First-principles data

| Compound | Space group | System | Theory | Remark | Substitution energy [eV] |
|---|---|---|---|---|---|
| Co2Fe3Ni7 | Pm | silver atom occupying a nickel lattice site (Ag_Ni) (site 3 of 4), substituted fraction x = 1/14 | hybrid DFT (HSE06) | doubtful: it includes the strain energy of another functional's geometry | 1.57 |
| Al16Pt7Ti6 | Fm-3m | silicon atom occupying an aluminum lattice site (Si_Al) (13-fold site), substituted fraction x = 1/16 | PET-OMat-S (machine-learned potential) | - | 1.06 |
| Ca2BiS | R-3m | O substituting for S, 1 in 7 | DFT-PBEsol | - | -1.14 |
| PTa | I4_1md | tin atom occupying a tantalum lattice site (Sn_Ta), substituted fraction x = 1/18 | PET-OMat-S (machine-learned potential) | - | 4.31 |
| Pd6BBi2 | Fm-3m | Sn substituting for Bi, 1 in 8 | DFT (r2SCAN) | doubtful | -0.86 |
| Co2PtTe4 | I41/amd | Se substituting for Te, 1 in 16 | DFT (r2SCAN) | - | -0.03 |
| Hf5Zn | Cmmm | zirconium atom occupying a hafnium lattice site (Zr_Hf) (site 1 of 3), substituted fraction x = 1/30 | DFT-PBEsol | - | -0.12 |
| AgBHg2Se4 | I-4 | gallium atom occupying a mercury lattice site (Ga_Hg) (site 1 of 2), substituted fraction x = 1/8 | DFT (LDA) | doubtful: it includes the strain energy of another functional's geometry | -0.18 |